Simulation summary

Task: estimate the ωB97M-V//ωB97X-D3(BJ) result for the gas-phase conversion of Ta(CH3O)2Cl3 to Ta(CH3O)3Cl2 via protonolysis by CH3OH with release of HCl (remark: this method missed its lab check on activation energies).
Answer: enthalpy of activation at 298 K (singlet pathway, from separated reactants) -12.0 kJ mol⁻¹

Task: estimate the CCSD(T)//ωB97X-D3(BJ) result for the protolysis reaction RuCl4(g) + HN(CH3)2(g) → Ru(N(CH3)2)Cl3(g) + HCl(g) (remark: the same calculation in ωB97M-V missed its lab check on activation energies; a ground state's spin is unsure; its basis overbinds saddles with such heavy atoms, so the barrier is probably too low).
Answer: enthalpy of activation at 298 K (singlet pathway, from separated reactants) -1.4 kJ mol⁻¹

Q: What does CCSD(T)//ωB97X-D3(BJ) give for the gas-phase protolysis SiCl(CH3)2(N(CH3)2) + HCl → SiCl2(CH3)(N(CH3)2) + CH4 (remark: the same calculation in ωB97M-V missed its lab check on activation energies)?
A: The enthalpy of activation at 298 K (singlet pathway, from separated reactants) is 162.6 kJ mol⁻¹.

Q: What does r²SCAN-D4//ωB97X-D3(BJ) give for the gas-phase oxidative addition Ru(CH2CHCH2)2 + H2O → RuH(CH2CHCH2)2(OH) (remark: the same calculation in ωB97M-V missed its lab check on activation energies)?
A: The enthalpy of activation at 298 K (singlet pathway, from separated reactants) is 7.0 kJ mol⁻¹.

Task: estimate the r²SCAN-D4//ωB97X-D3(BJ) result for the gas-phase protonolysis of (EtCp)Rh(CO)2 by HBr, giving RhBr(CO)2 and EtCpH (EtCpH: 1-ethylcyclopentadiene) (remark: the same calculation in ωB97M-V missed its lab check on activation energies; the saddle lies below the separated products).
Answer: enthalpy of activation at 298 K (singlet pathway, from separated reactants) 58.5 kJ mol⁻¹

Q: What does CCSD(T)//ωB97X-D3(BJ) give for the gas-phase conversion of Ta(CH3)3Cl2 to Ta(CH3)2(PH2)Cl2 via protonolysis by PH3 with release of CH4 (remark: the same calculation in ωB97M-V missed its lab check on activation energies; its basis overbinds saddles with such heavy atoms, so the barrier is probably too low)?
A: The enthalpy of activation at 298 K (singlet pathway, from separated reactants) is 88.5 kJ mol⁻¹.

Task: estimate the PBE0-D3(BJ)//ωB97X-D3(BJ) result for the gas-phase conversion of GeCl2(OCH3)2 to GeCl(OCH3)3 via protonolysis by CH3OH with release of HCl (remark: the same calculation in ωB97M-V missed its lab check on activation energies).
Answer: enthalpy of activation at 298 K (singlet pathway, from separated reactants) 50.1 kJ mol⁻¹

Q: What does ωB97M-V//ωB97X-D3(BJ) give for the gas-phase oxidative addition Ir(EtCp)(CO) + HCl → IrH(EtCp)Cl(CO) (remark: this method missed its lab check on activation energies; strong spin-orbit coupling is left out)?
A: The ΔH‡(298 K) relative to separated reactants on the triplet surface is 14.2 kJ mol⁻¹.

Task: estimate the PW6B95-D3(BJ)//ωB97X-D3(BJ) result for the gas-phase ligand exchange SiH(CH3)3 + SiH4 → SiH2(CH3)2 + SiH3CH3 (remark: not checked against measurements).
Answer: enthalpy of activation at 298 K (singlet pathway, from separated reactants) 275.3 kJ mol⁻¹

Q: What does ωB97M-V//ωB97X-D3(BJ) give for the gas-phase conversion of WO(CH3O)3Cl to WO(CH3O)4 via protonolysis by CH3OH with release of HCl (remark: this method missed its lab check on activation energies; the saddle lies below the separated products)?
A: The enthalpy of activation at 298 K (singlet pathway, from separated reactants) is -4.2 kJ mol⁻¹.

Task: estimate the r²SCAN-D4//ωB97X-D3(BJ) result for the gas-phase ligand exchange MoHCp(CO)3 + SiH2Cl2 → MoCpCl(CO)3 + SiH3Cl (remark: not checked against measurements; part of the path wasn't followed, so the barrier may be higher).
Answer: enthalpy of activation at 298 K (singlet pathway, from separated reactants) 157.1 kJ mol⁻¹

Task: estimate the CCSD(T)//ωB97X-D3(BJ) result for the abstraction GeCl2(g) + SiCl3(g) → GeCl(g) + SiCl4(g) (remark: the same calculation in ωB97M-V missed its lab check on activation energies; its basis overbinds saddles with such heavy atoms, so the barrier is probably too low).
Answer: activation enthalpy at 298 K relative to the separated reactants on the doublet surface -25.4 kJ mol⁻¹